Calculated properties

Calculations on Zn at the Σ5 (001) twist grain boundary in fcc Cu (1.56 solute atoms per nm²) with GGA-PBEsol (remark: the same calculation in r2SCAN missed its lab check) yield a segregation energy from its most stable site in bulk Cu (negative if bound) (most stable site) of -0.13 eV.